First-principles data

r²SCAN gives a (010)-oriented Ga₃NAsSb surface in No. 8 (5.7 Å thin film) an ionization energy of 5.2 eV.
GGA-PBEsol gives a (112̄0)-oriented GaBiO₃ surface in No. 148 (5.2 Å thin film) an ionization energy of 6.4 eV.
r²SCAN gives a (110)-oriented TiCsSeS₂ surface in No. 2 (10.3 Å thin film) an ionization energy of 4.1 eV.
r²SCAN predicts that a (001)-oriented SnO₂ surface in No. 62 (5.6 Å thin film) has an ionization energy of 8.2 eV. In the lab, SnO2 (P42/mnm) shows an ionisation energy of 7.9 eV.
MS0 predicts that a (010)-oriented HgTi₂Br₄ surface in No. 12 (6.9 Å thin film) has an ionization energy of 4.4 eV.
r²SCAN gives a (112̄0)-oriented AlCdSbSe surface in No. 160 (10.8 Å thin film) an ionization energy of 5.4 eV.
HISS predicts that the (001) surface of GaVO4 in C2/m (18.6 Å film) has an ionization energy of 8.5 eV.
rVV10 predicts that a sheet of TiCl2 in R3m (2 layers) has an ionization energy of 4.5 eV.
BLYP predicts that a (100)-oriented Zn₂CdSSe₂ surface in No. 119 (10.0 Å thin film) has an ionization energy of 5.4 eV.
r2SCAN+D3(BJ)-ATM predicts that the (110) surface of CaHe2ZrF6 in Fm-3m (6.0 Å film) has an ionization energy of 9.5 eV.
DFT-LDA gives the (11-20) surface of SrBi2O6 in P-31m (11.2 Å film) an ionization energy of 7.2 eV.
r2SCAN+D3(BJ) predicts that a 2D form of PdLi₂Br₆ in No. 162 (number of layers: 1) has an ionization energy of 7.4 eV.